First-principles data

We ran HSE06 + spin-orbit coupling on holes in Ag2TiTeO6 (R3) and found that its Seebeck coefficient (1e+18 cm⁻³ doping, 900 K) is 850 uV/K, its Seebeck coefficient (1e+19 cm⁻³ doping, 900 K) is 651 uV/K, its Seebeck coefficient (1e+20 cm⁻³ doping, 900 K) is 453 uV/K and its Seebeck coefficient (1e+21 cm⁻³ doping, 900 K) is 254 uV/K.
When conduction electrons in CuInSeS (Cc, No. 9) is calculated with r2SCAN + spin-orbit coupling (remark: The undoped crystal's own electrons and holes change the coefficient by 10 μV/K or more up to 10¹⁸ per cm³ at 600 K and up to 10¹⁹ at 900 K, and the second set's often at heavier doping and lower temperature too. Those values hang on the gap, and on giving electrons and holes the same relaxation time. r2SCAN usually makes a gap too narrow. HSE06 gives these bands a gap of 1.00 eV), the Seebeck coefficient (1e+18 cm⁻³ doping, 900 K) is -108 uV/K, the Seebeck coefficient (1e+19 cm⁻³ doping, 900 K) is -128 uV/K and the Seebeck coefficient (1e+20 cm⁻³ doping, 900 K) is -69 uV/K.
When valence-band holes in SrCa₂F₆ (I4/mmm, No. 139) is calculated with HSE06 + spin-orbit coupling, the Seebeck coefficient (1e+18 cm⁻³ doping, 900 K) is 926 uV/K, the Seebeck coefficient (1e+19 cm⁻³ doping, 900 K) is 727 uV/K, the Seebeck coefficient (1e+20 cm⁻³ doping, 900 K) is 529 uV/K and the Seebeck coefficient (1e+21 cm⁻³ doping, 900 K) is 333 uV/K.
We ran HSE06 + spin-orbit coupling on conduction electrons in SrGa₂SiO₆ (C2/c, No. 15) and found that its Seebeck coefficient (1e+18 cm⁻³ doping, 900 K) is -530 uV/K, its Seebeck coefficient (1e+19 cm⁻³ doping, 900 K) is -333 uV/K and its Seebeck coefficient (1e+20 cm⁻³ doping, 900 K) is -152 uV/K.
We ran HSE06 + spin-orbit coupling on conduction electrons in Wadsley–Roth Nb₉O₂₁(PO₄) (I-4, No. 82) and found that its Seebeck coefficient (1e+18 cm⁻³ doping, 900 K) is -752 uV/K, its Seebeck coefficient (1e+19 cm⁻³ doping, 900 K) is -554 uV/K, its Seebeck coefficient (1e+20 cm⁻³ doping, 900 K) is -356 uV/K and its Seebeck coefficient (1e+21 cm⁻³ doping, 900 K) is -163 uV/K.
We ran r2SCAN + spin-orbit coupling on conduction electrons in LaYO₃ (Ibca, No. 73) and found that its Seebeck coefficient (1e+18 cm⁻³ doping, 900 K) is -612 uV/K, its Seebeck coefficient (1e+19 cm⁻³ doping, 900 K) is -415 uV/K, its Seebeck coefficient (1e+20 cm⁻³ doping, 900 K) is -228 uV/K and its Seebeck coefficient (1e+21 cm⁻³ doping, 900 K) is -91 uV/K.
We ran r2SCAN + spin-orbit coupling on conduction electrons in NiAs-type MgSe (P6₃/mmc, No. 194) and found that its Seebeck coefficient (1e+18 cm⁻³ doping, 900 K) is -619 uV/K, its Seebeck coefficient (1e+19 cm⁻³ doping, 900 K) is -423 uV/K, its Seebeck coefficient (1e+20 cm⁻³ doping, 900 K) is -243 uV/K and its Seebeck coefficient (1e+21 cm⁻³ doping, 900 K) is -117 uV/K.
When conduction electrons in BaY₂Si₃O₁₀ (P2₁/m, No. 11) is calculated with r2SCAN + spin-orbit coupling, the Seebeck coefficient (1e+18 cm⁻³ doping, 900 K) is -543 uV/K, the Seebeck coefficient (1e+19 cm⁻³ doping, 900 K) is -346 uV/K, the Seebeck coefficient (1e+20 cm⁻³ doping, 900 K) is -162 uV/K and the Seebeck coefficient (1e+21 cm⁻³ doping, 900 K) is -47 uV/K.
We ran r2SCAN + spin-orbit coupling on holes in sulvanite Cu3VS4 (P-43m) (remark: The undoped crystal's own electrons and holes change the coefficient by 10 μV/K or more up to 10¹⁸ per cm³ at 900 K, and the second set's often at heavier doping and lower temperature too. Those values hang on the gap, and on giving electrons and holes the same relaxation time. r2SCAN usually makes a gap too narrow. HSE06 gives these bands a gap of 2.01 eV) and found that its Seebeck coefficient (1e+18 cm⁻³ doping, 900 K) is 670 uV/K, its Seebeck coefficient (1e+19 cm⁻³ doping, 900 K) is 545 uV/K, its Seebeck coefficient (1e+20 cm⁻³ doping, 900 K) is 349 uV/K and its Seebeck coefficient (1e+21 cm⁻³ doping, 900 K) is 162 uV/K.
When valence-band holes in CaAl₂Se₄ (Cccm, No. 66) is calculated with r2SCAN + spin-orbit coupling, the Seebeck coefficient (1e+18 cm⁻³ doping, 900 K) is 734 uV/K, the Seebeck coefficient (1e+19 cm⁻³ doping, 900 K) is 535 uV/K, the Seebeck coefficient (1e+20 cm⁻³ doping, 900 K) is 338 uV/K and the Seebeck coefficient (1e+21 cm⁻³ doping, 900 K) is 152 uV/K.
When conduction electrons in Ge₄SeS₃ (P-1, No. 2) is calculated with r2SCAN + spin-orbit coupling, the Seebeck coefficient (1e+18 cm⁻³ doping, 900 K) is -696 uV/K, the Seebeck coefficient (1e+19 cm⁻³ doping, 900 K) is -502 uV/K, the Seebeck coefficient (1e+20 cm⁻³ doping, 900 K) is -306 uV/K and the Seebeck coefficient (1e+21 cm⁻³ doping, 900 K) is -121 uV/K.
When valence-band holes in Ba₄Hf₃S₁₀ (I4/mmm, No. 139) is calculated with r2SCAN + spin-orbit coupling (remark: The undoped crystal's own electrons and holes change the coefficient by 10 μV/K or more up to 10¹⁹ per cm³ at 900 K, and the second set's often at heavier doping and lower temperature too. Those values hang on the gap, and on giving electrons and holes the same relaxation time. r2SCAN usually makes a gap too narrow. HSE06 gives these bands a gap of 1.43 eV), the Seebeck coefficient (1e+18 cm⁻³ doping, 900 K) is 56 uV/K, the Seebeck coefficient (1e+19 cm⁻³ doping, 900 K) is 557 uV/K, the Seebeck coefficient (1e+20 cm⁻³ doping, 900 K) is 377 uV/K and the Seebeck coefficient (1e+21 cm⁻³ doping, 900 K) is 179 uV/K.